| Formula | Space group | Theory | Result |
|---|---|---|---|
| samarium gold oxide (Sm3AuO6) | P-1 | r²SCAN shifted to the HSE06 gap | static refractive index n(0) 2.12; high-frequency dielectric constant ε_∞ 4.47; refractive index at 589 nm 2.17; birefringence Δn at long wavelengths 0.256; double refraction for 589 nm light 0.302; Abbe's number 25 |
| Y3RhIn3Sn2 | P-62m | r²SCAN | Bader volume averaged over Y sites 17.4 Å³; Bader volume averaged over Rh sites 24.1 Å³; Bader volume averaged over In sites 23.9 Å³; Bader volume averaged over Sn sites 34.2 Å³ |
| hafnium iron cobalt boride (HfFeCoB2) | I-4m2 | r²SCAN | ⟨μ_spin(Fe)⟩ including induced moments 2.24 Bohr magnetons; ⟨μ_spin(Co)⟩ including induced moments 0.86 Bohr magnetons |
| MgGa2 intermetallic | P6/mmm | r²SCAN | L* value 95; CIE 1976 a* coordinate 1; b* (CIELAB color) 3; CIELAB chroma C* 3 |
| NaCu2ZrCl8 | P-1 | r²SCAN+U+rVV10 | ⟨μ_spin(Cu)⟩ including induced moments 0.50 Bohr magnetons |
| Ba2BiAlTe5 | Cmc21 | HSE | calculated E_gap 1.78 eV |
| K3Sc(PO4)2 | P-3 | r²SCAN | energy separation between the two highest valence bands 0.00 eV |
| lead platinum plutonium oxide (PbPtPuO6) | P-31c | r²SCAN | ab-plane effective electron mass 7.8 mₑ |
| Y3Pd4In4 intermetallic | Immm | r²SCAN | bare Drude plasma energy 3.98 eV; smallest eigenvalue of the unscreened plasma frequency tensor 3.40 eV; energy of the lowest plasmon mode 11.78 eV; −ε_1/ε_2 at 633 nm 0.22; opaque-surface solar absorptance α_sol 38 %; visible light transmittance of a 10 nm film 30 % |
| Ba2MnSnSe5 | Cmc21 | r²SCAN+rVV10 | density of states at the Fermi energy including spin-orbit interaction 0.14 per eV per atom |
| rubidium neptunium fluoride (RbNp2F8) | C2/m | r²SCAN | magnetic moment on the neptunium atom 3.06 Bohr magnetons |
| Co2NiIr intermetallic | P2/m | r²SCAN | shortest Co–Co bond length 2.54 Å; minimum Ni–Ir interatomic distance 2.54 Å |
| Y8GaP3Te4 | R-3m | r²SCAN+rVV10 | Drude plasma frequency 3.04 eV; root-mean-square Fermi velocity 5.43 ×10⁵ m/s; resistivity–mean free path product (ρλ) 29.8 ×10⁻¹⁶ Ω m²; plasma frequency along the direction where it is lowest 2.49 eV; highest plasma frequency ω_p in any direction 3.29 eV; ρλ along the most favorable axis 25.9 ×10⁻¹⁶ Ω m² |
| titanium germanide (Ti6Ge5) | Ibam | r²SCAN | reflectance at a wavelength of 450 nm 47 %; reflectance at a wavelength of 550 nm 50 %; reflectance at a wavelength of 633 nm 52 %; reflectance at a wavelength of 650 nm 52 % |
| YMg4Ag2 intermetallic | P42/mnm | r²SCAN | real part of the dielectric constant at a wavelength of 633 nm -17; imaginary part of the dielectric constant at a wavelength of 633 nm 16 |
| Zr2MoIr intermetallic | P4/mmm | r²SCAN | Bader partial charge averaged over Zr sites 1.41 e; Bader partial charge averaged over Mo sites -0.80 e; Bader partial charge averaged over Ir sites -2.02 e |
| potassium tetrabromoindate (KInBr4) | Pnna | r²SCAN+rVV10 | bulk modulus K 14 GPa |
| Y2ScAuC | P4/mmm | r²SCAN | heat of formation -0.61 eV per atom |
| protactinium bromide (Pa2Br5) | P21/m | r²SCAN+rVV10 shifted to the HSE06 gap | calculated absorption threshold measured from the band-gap energy 0.16 eV; lowest photon energy with direct absorption coefficient α_dir ≥ 10 μm⁻¹ 1.43 eV; optical absorption coefficient for vertical transitions at a wavelength of 589 nm 29 per μm; theoretical maximum power conversion efficiency of a 0.5 μm thick solar cell from direct absorption 27.1 % |
| Zr3FeRu2 intermetallic | P4/mmm | r²SCAN | density of states at the Fermi level 0.32 per eV per atom |
| Ag3Au7Al2 intermetallic | P-1 | r²SCAN | electron occupation of the 4d subshell per silver atom 9.9; DOS-weighted average of E − E_F over occupied Ag 4d states -4.59 eV; electron occupation of the 5d subshell per gold atom 9.7; DOS-weighted average of E − E_F over occupied Au 5d states -4.77 eV; electron occupation of the 3p subshell per aluminum atom 2.5; DOS-weighted average of E − E_F over occupied Al 3p states -4.07 eV |
| Tl3CeSb2Te6 | C2/m | r²SCAN+rVV10 | net spin moment 0.00 μ_B/atom |
| FeOF | Pmn21 | r²SCAN+U | Pugh's ratio B/G 2.45; longitudinal wave velocity 7.21 km/s; transverse elastic wave velocity v_t 3.70 km/s; average elastic wave velocity v_m 4.15 km/s; Debye temperature θ_D 554 K; minimum lattice thermal conductivity 1.6 W/(m·K) |
| Sc5HfAl3 intermetallic | P63/mcm | r²SCAN | ρλ along the worst axis 43.4 ×10⁻¹⁶ Ω m²; degree of spin polarization of the current 9 % |